Calculated properties

- Pb$_3$HfF$_{10}$ [Pmmm]: SevenNet-0 (machine-learned potential) formation energy -2.78 eV atom⁻¹
- HfZrTi2Si8 [Cm]: GGA-PBEsol (remark: doubtful: it includes the strain energy of another functional's geometry) formation energy -0.67 eV atom⁻¹